Compound  Symmetry  Functional  Result
Ni2PdCuSn4  No. 164  r2SCAN  energy of formation -0.22 eV/atom
PbTi2SnO6  No. 38  PBEsol  volume 13.0 Å³/atom